{"compound": "pyrite-type platinum dibismuthide", "system": "neutral Bi vacancy, 24-atom supercell, Bi-rich conditions", "method": "PET-OMat-S (machine-learned potential)", "formation energy E_f [eV]": 1.4}
{"compound": "Hf3ZrO8", "space_group": "Pmm2", "system": "neutral O vacancy (site 5 of 6), supercell size: 24 atoms, reference: pure elements", "method": "WC", "remark": "doubtful: it includes the strain energy of another functional's geometry", "formation energy E_f [eV]": 6.5}
{"compound": "β-silicon nitride", "system": "neutral Si vacancy, 28-atom supercell, Si-rich conditions", "method": "revPBE", "remark": "doubtful: it includes the strain energy of another functional's geometry", "formation energy E_f [eV]": 11.1}
{"compound": "WMoSi4", "space_group": "P4/mmm", "system": "neutral Si-on-Mo antisite, supercell size: 24 atoms, reference: pure elements", "method": "PW91", "remark": "doubtful: it includes the strain energy of another functional's geometry", "formation energy E_f [eV]": 5.4}
{"compound": "InGa4AlN6", "space_group": "P3m1", "system": "neutral N vacancy (site 4 of 6), supercell size: 36 atoms, reference: pure elements", "method": "PET-OMat-S (machine-learned potential)", "formation energy E_f [eV]": 2.8}
{"compound": "HfZrN2", "space_group": "Pm", "system": "neutral Hf vacancy (site 3 of 3), supercell size: 24 atoms, reference: pure elements", "method": "SevenNet-0 (machine-learned potential)", "formation energy E_f [eV]": 2.8}
{"compound": "GeAlAsSe", "space_group": "P4/mmm", "system": "neutral As-on-Se antisite, 32-atom cell, from the pure elements", "method": "PBE", "formation energy E_f [eV]": 0.6}
{"compound": "δ3-molybdenum mononitride", "system": "neutral C at an interstitial site, 32-atom supercell, Mo-rich conditions", "method": "revPBE", "remark": "doubtful: it includes the strain energy of another functional's geometry", "formation energy E_f [eV]": 3.9}
{"compound": "Al3B5N8", "space_group": "Cm", "system": "neutral B vacancy (site 4 of 5), supercell size: 32 atoms, reference: pure elements", "method": "r²SCAN", "remark": "doubtful", "formation energy E_f [eV]": 7.3}
{"compound": "W3MoSe5Te3", "space_group": "P3m1", "system": "neutral Te vacancy (site 1 of 3), supercell size: 36 atoms, reference: pure elements", "method": "PET-OMAD-S (machine-learned potential)", "remark": "doubtful: it includes the strain energy of another functional's geometry", "formation energy E_f [eV]": 2.3}
{"compound": "Cs2NaAlCl6", "space_group": "Fm-3m", "system": "neutral H interstitial, 30-atom cell, from the pure elements", "method": "PBEsol", "formation energy E_f [eV]": 2.3}
{"compound": "enargite-type copper thiophosphate", "system": "neutral H at an interstitial site, supercell size: 32 atoms, reference: pure elements", "method": "PET-OMat-S (machine-learned potential)", "formation energy E_f [eV]": 1.2}